* InGaZnO<sub>4</sub> in the amorphous phase, Ga atom (bonded to 4 O; 3.65 Å from the defect) at an O vacancy holding one H (charge -1; as H on metal; the missing O was bonded to 2 In and 1 Ga; nearest metals In at 1.9 Å, In at 2.5 Å, Ga at 3.1 Å, Ga at 3.7 Å and Ga at 3.8 Å): r2SCAN meta-GGA (remark: such values missed their lab check; a learned potential made the glass; it may ionize in a larger cell; metals trap two of the electrons, and in HSE06 such forms are almost never as stable as charge +1) quadrupole coupling C_Q of ⁷¹Ga -14.7 MHz, field-gradient asymmetry η 0.63